Nb2MoO8 in P1, Zr substituting for Nb (site 2 of 2), 1 in 6
functional: optPBE-vdW
remark: doubtful
total magnetic moment per cell: 0.162 Bohr magnetons
largest local magnetic moment (spin contribution): 0.022 Bohr magnetons

In3Al5PAs7 in Pm, No. 6, neutral vacancy on the indium sublattice (VIn) (site 2 of 3), supercell size: 32 atoms
functional: r2SCAN
remark: doubtful: the moment doesn't fit the electron count, so bands are partly filled on this k-mesh
total magnetic moment per cell: 0.890 Bohr magnetons
largest local magnetic moment (spin contribution): 0.284 Bohr magnetons

BeZn4Te5 in R3m, Bi substituting for Zn (site 3 of 4), 1 in 16
functional: PBEsol+D3
remark: doubtful: the moment doesn't fit the electron count, so bands are partly filled on this k-mesh
total magnetic moment per cell: 0.640 Bohr magnetons
largest local magnetic moment (spin contribution): 0.142 Bohr magnetons

magnesium copper indium sulfide Mg2CuInS4 in I-42m, No. 121, manganese-on-copper substitution (MnCu), 1-in-4 replacement
functional: r2SCAN+rVV10
remark: doubtful: the moment doesn't fit the electron count, so bands are partly filled on this k-mesh
total magnetic moment per cell: 4.512 Bohr magnetons
largest local magnetic moment (spin contribution): 4.203 Bohr magnetons

Ruddlesden-Popper Ba2ZrO4 in I4/mmm, No. 139, gallium-on-zirconium substitution (GaZr), 1-in-5 replacement
functional: PBEsol
remark: doubtful
total magnetic moment per cell: 0.394 Bohr magnetons
largest local magnetic moment (spin contribution): 0.037 Bohr magnetons

Na4CoO4 in P-1, N substituting for O (site 4 of 4), 1 in 16
functional: PBEsol
remark: not the ground state; doubtful: two programs disagree under PBEsol
total magnetic moment per cell: 19 Bohr magnetons

Ba3RhC3N3 in P63/m, No. 176, boron-on-carbon substitution (BC), 1-in-12 replacement
functional: r2SCAN+D3(BJ)
remark: doubtful: the moment doesn't fit the electron count, so bands are partly filled on this k-mesh
total magnetic moment per cell: 0.780 Bohr magnetons
largest local magnetic moment (spin contribution): 0.068 Bohr magnetons

scandium zinc chromium oxide ScZnCrO4 in Imma, No. 74, fluorine-on-oxygen substitution (FO) (next to 2 Cr, 1 Sc and 1 Zn), 1-in-16 replacement
functional: r2SCAN
remark: doubtful
total magnetic moment per cell: 0.009 Bohr magnetons
largest local magnetic moment (spin contribution): 3.133 Bohr magnetons

FrMnF3 in Pm-3m, neutral Mn vacancy, 30-atom cell
functional: r2SCAN
total magnetic moment per cell: 3 Bohr magnetons
largest local magnetic moment (spin contribution): 4.357 Bohr magnetons

scheelite-type BaMoO4 in I41/a, No. 88, cerium-on-barium substitution (CeBa), 1-in-4 replacement
functional: r2SCAN
total magnetic moment per cell: 2 Bohr magnetons
largest local magnetic moment (spin contribution): 0.931 Bohr magnetons

calcium aluminum oxide Ca4Al6O13 in I-43m, No. 217, copper-on-calcium substitution (CuCa), 1-in-8 replacement
functional: r2SCAN+D3(BJ)-ATM
total magnetic moment per cell: 1 Bohr magnetons
largest local magnetic moment (spin contribution): 0.696 Bohr magnetons

Ir3In7 in Im-3m, neutral Ir-on-In antisite (7-fold site), 40-atom cell
functional: PBEsol
remark: doubtful
total magnetic moment per cell: 0.464 Bohr magnetons
largest local magnetic moment (spin contribution): 0.133 Bohr magnetons

rhombohedral BiAlO3 in R3c, Ta substituting for Bi, 1 in 8
functional: TM
remark: doubtful: the run may have ended in a false, metastable or unconverged electronic or spin state
total magnetic moment per cell: 0.148 Bohr magnetons
largest local magnetic moment (spin contribution): 0.154 Bohr magnetons

monazite-type CaSO4 in P21/c, No. 14, vanadium-on-sulfur substitution, 1-in-4 replacement
functional: PBEsol
total magnetic moment per cell: 1 Bohr magnetons
largest local magnetic moment (spin contribution): 0.279 Bohr magnetons

delafossite AgAlO2 in R-3m, No. 166, tantalum-on-silver substitution (TaAg), 1-in-7 replacement
functional: r2SCAN+rVV10
total magnetic moment per cell: 2 Bohr magnetons

Fe-langasite Ba3Fe3Si2TaO14, neutral interstitial iron (Fe_i), supercell size: 46 atoms
functional: r2SCAN+rVV10
remark: not the ground state
total magnetic moment per cell: 32 Bohr magnetons
largest local magnetic moment (spin contribution): 3.888 Bohr magnetons